- Mn2CdSi(110) surface (space group P4/mmm, no. 123), 7.7 Å slab: RPBE density of states within about 0.2 eV of the Fermi level 0.731 states/eV per atom, spin polarisation near the Fermi level -28.46 %, largest spin moment on one atom 2.974 μB
- CdI2-type TiTe2, two-dimensional (2D) nanosheet, 4 ML: PBEsol+D3(BJ)-ATM density of states within about 0.2 eV of the Fermi level 0.494 states/eV per atom
- Cu3Ga(0001) surface (space group P63/mmc, no. 194), 6.4 Å slab: r2SCAN density of states within about 0.2 eV of the Fermi level 0.409 states/eV per atom
- rock-salt ZrN (space group Fm-3m): PBE density of states within about 0.2 eV of the Fermi level 0.336 states/eV per atom, mean Fermi velocity 10.11 10⁵ m/s
- HfTiCSi (space group Pmn21), (100) surface, 4.6 Å film: r2SCAN density of states within about 0.2 eV of the Fermi level 0.572 states/eV per atom
- ZrSi, (010) slab, ca. 8 Å thick, outermost silicon exchanged for aluminum: PBE density of states within about 0.2 eV of the Fermi level 0.838 states/eV per atom
- Fe4Co (space group C2/c, no. 15): revPBE density of states within about 0.2 eV of the Fermi level 1.307 states/eV per atom
- rock-salt NbC(001) surface, 11.2 Å slab: WC density of states within about 0.2 eV of the Fermi level 0.365 states/eV per atom